First-principles data

| Compound | Space group | System | Functional | Remark | Result | experiment |
|---|---|---|---|---|---|---|
| BaSi2O4(OH)2·2H2O | P21/c | - | r²SCAN | - | net moment 0.00 μB per atom | - |
| CeLi2N2 | P-3m1 | - | HSE | - | calculated least direct gap 2.80 eV | - |
| AuCaSi | P63/mmc | - | r²SCAN | - | density 6.69 g/cm³; energy above competing phases 38 meV/atom; cohesive energy 4.10 eV/atom; states at Fermi level 0.44 per eV per atom | - |
| F4SrZn | Cmc21 | - | r2SCAN, for one domain at 0 K | - | size of the longitudinal piezoelectric coefficient d along c 8.3 pC/N | - |
| Br3OW | C2/m | - | derived from perturbation theory for the dielectric response (r2SCAN) | - | largest principal refractive index 2.83; largest principal Born charge of W 11.75 e | - |
| Sc3Ir3GeP2 | P-62m | - | r²SCAN | - | resistivity at 300 K 36.3 μΩ cm | - |
| Be4CuV | F-43m | - | r²SCAN | - | density 4.31 g/cm³; cohesive energy 4.00 eV/atom; states at Fermi level 0.319 per eV per atom | - |
| Rb6OSe2 | Fm-3m | - | the Bethe-Salpeter equation (on r2SCAN's bands) | - | binding energy of the lowest singlet exciton by the Bethe-Salpeter equation 0.299 eV; height of the first bright exciton above the lowest singlet 0.000 meV; total oscillator strength of the first bright exciton 0.50 per nm³; best-polarised oscillator strength of the first bright exciton 0.5 per nm³ | - |
| NaScTe3Zn | Cmcm | - | HSE | - | calculated least direct gap 1.69 eV | - |
| Br4Sb2Zn5 | P321 | - | r2SCAN+rVV10 | - | calculated least direct gap 2.28 eV | - |
| Na3PO4 | P21/m | - | r2SCAN, of the electrons alone, at long wavelengths | - | refractive index 1.480; birefringence 0.005 | Na3PO4 (P-421c): refractive index 1.493 (at 589 nm, least principal value) |
| CdMgPd | P4/nmm | wavelength: 800, thickness: 10 | GGA-PBEsol | - | yellowness b* 7; chroma C* 7; share of sunlight that a flat surface absorbs 22 %; transmittance of daylight through a film 10 nm thick 40 %; width of the hyperbolic range of photon energy 0.00 eV; contrast of the reflectance between polarisations at 800 nm 15 points | - |
| AgBa2F6 | I4/mmm | - | r2SCAN+rVV10 | the magnetic order is undecided | largest atomic moment 0.56 μB; magnetisation 0.08 T; size of the spin polarisation at Fermi level 99 %; lead of parallel spins over the best other order 0.0 meV per magnetic atom | - |
| FeMnSi | P-3m1 | - | r²SCAN | - | energy of formation -0.26 eV per atom | - |
| Cu3Te12Zr5 | P-3m1 | - | r²SCAN | - | density 6.03 g/cm³; energy above competing phases 24 meV/atom; cohesive energy 4.18 eV/atom; states at Fermi level 0.24 per eV per atom | - |
| KNaAl2Se4 | I422 | - | r2SCAN+rVV10 | - | density 3.71 g/cm³; energy above competing phases 26 meV/atom; cohesive energy 3.79 eV/atom | - |